DFT results

PBEsol run on Cu6Sr2As5 [I4/mmm, #139], (101) surface plane, 12.4 Å film (remark: doubtful: the cells may differ in a second way, such as a distortion that only some of them made, so their differences needn't come from the stated change) finished: surface energy per unit area = 0.77 J/m²
r²SCAN run on TiSrSb2 [R-3m, #166], (11-20) surface plane, 4.1 Å film finished: surface energy per unit area = 0.53 J/m²